DFT results

At the OFR2 level, NbO9Sr3Ti2 (space group P-3m1) shows a density of states within about 0.4 eV of the Fermi level of 0.189 states/eV per atom.